Simulation summary

[r2SCAN] Ca2InGa2 in C2/m: formation energy from the elements = -0.55 eV atom⁻¹
[r2SCAN] Mg6In3Al in P-3m1: shortest Mg–Al distance = 2.97 angstrom, shortest Mg–In distance = 3.11 angstrom
[r2SCAN] Ca2IrPtN in P4/mmm: avg. Bader vol. (Ca) = 12.6 Å³, avg. Bader vol. (Ir) = 23.6 Å³, avg. Bader vol. (Pt) = 32.4 Å³, avg. Bader vol. (N) = 11.5 Å³
[r2SCAN+rVV10] Rb3Dy3HfSe8 in R-3m (remark: 4f levels left out): computed VBM–CBM gap = 1.83 eV
[r2SCAN] Sr4Au5Zn2 in P2/m: mean atoms-in-molecules (AIM) charge on Sr = 1.42 e, mean atoms-in-molecules (AIM) charge on Au = -1.05 e, mean atoms-in-molecules (AIM) charge on Zn = -0.20 e
[r2SCAN] La2InAlO6 in P21/c: principal EFG component V_zz at the La site = -12.3 ×10²¹ V/m², asymmetry parameter η of the La EFG tensor = 0.24, magnitude of the La quadrupole coupling constant = 61.3 MHz, highest zero-field quadrupole resonance frequency of the La nuclei = 13.1 MHz, principal EFG component V_zz at the In site = 1.18 ×10²¹ V/m², asymmetry parameter η of the In EFG tensor = 0.74
[r2SCAN] Zr3AgO in Cmcm: CIELAB lightness L* = 81, color coordinate a* = -1, b* coordinate in CIELAB colour space = 4, C* value in CIELAB color space = 4
[r2SCAN] Ni2CoPdTe6 in R3: magnitude of the Co spin magnetic moment with spin-orbit coupling = 0.69 μB
[r2SCAN] Sr2AgIn3Ga4 in P-4m2: reflection dip wavelength λ_dip = 650 nm, dip reflectance = 54 %
[r2SCAN] TaMnIr2 in I4/mmm: Ta 5d orbital occupancy per atom = 3.9, centroid of the occupied Ta 5d PDOS (E_F = 0) = -3.62 eV, Mn 3d orbital occupancy per atom = 5.5, centroid of the occupied Mn 3d PDOS (E_F = 0) = -3.23 eV, Ir 5d orbital occupancy per atom = 8.0, centroid of the occupied Ir 5d PDOS (E_F = 0) = -3.50 eV
[HSE06] LiIn(SeO4)2 in C2/m: computed VBM–CBM gap = 4.42 eV
[r2SCAN] Fe4Al3Si in P4/mmm: ρλ product along the least favorable axis = 68.4 ×10⁻¹⁶ Ω m²